| Formula | Space group | System | Functional | Remark | Result |
|---|---|---|---|---|---|
| wurtzite GaN | P63mc | Ga self-interstitial neighboring P on the N site (Ga_i–P_N), net spin 1 μB at charge +2 and 0 μB at charge +1 | DFT (r2SCAN) | one charge is never the lowest (negative U); such values missed their lab check | emission width at 0 K (hole capture at charge +1) 0.36 eV |
| the aqueous cleavage of the Ge-Ge bond of GeH3-GeH3 (a cluster model of germanium) by OH⁻ with N(CH3)4⁺ | - | 3 further explicit waters, etchant at 1 mol/L, its parts already together, direct path with no adduct | ωB97M-V/C-PCM//B3LYP-D4 | this method missed its lab check | Gibbs energy of the reactant complex relative to the separated reactants (25 °C) 38.2 kJ/mol; Gibbs energy of the first transition state relative to the separated reactants (Ge-O forms, Ge-Ge breaks and H transfer, 25 °C) 72.9 kJ/mol; Gibbs energy of the intermediate relative to the separated reactants (with the bond broken and a new group on the center, 25 °C) 60.8 kJ/mol; Gibbs energy of the product complex relative to the separated reactants (25 °C) 32.8 kJ/mol |
| amorphous InGaZnO4 (cooled at 3 K/ps) | - | O atom (of a hydroxyl; neighbours Ga at 1.89 Å (which has 4 O), Zn at 2.03 Å (4 O), Zn at 2.13 Å (5 O); H at 1.018 Å; 1.02 Å from the defect) at interstitial H (charge +1; as a hydroxyl; nearest metals Ga at 2.2 Å, Zn at 2.4 Å, Zn at 2.4 Å, Zn at 2.5 Å and In at 2.7 Å) | DFT (r2SCAN) | not checked against measurements; a learned potential made the glass; without the cell's charged background, about 0.2 eV higher per unit of positive charge; with the core hole its sign may differ | initial-state O 1s binding-energy shift (relative to its element's mean in the defect-free film) 0.38 eV; initial-state O 1s binding-energy shift (relative to the same atom without the defect) 0.99 eV |
| (101) surface of α-cristobalite SiO2 bearing 2.4 trimethylsiloxy and 2.4 OH groups per square nanometer | - | F atom (in C4F6; bonded to C; F-C 1.31 Å; one of 3 alike) of reacted hexafluorobutadiene (turned into C5H3F6 (with CH3 from the slab, on Si)), coverage 0.61 per nm² | PBEsol ΔSCF on r²SCAN+rVV10 geometries | not checked against measurements; one of several forms of this termination; other products may be lower | core-level F 1s binding-energy shift (relative to F bonded to C in gaseous C4F6, a mean over 6 such atoms) -1.37 eV |